First-principles data

Within r2SCAN, TaNbVRu [F-43m] is found to have a real part of the dielectric function at 633 nm of 0.64 and an imaginary part of the dielectric function at 633 nm of 42.
Within r2SCAN, YScHf2P4 [P2/m] is found to have a real part of the dielectric function at 633 nm of 5.0 and an imaginary part of the dielectric function at 633 nm of 7.2.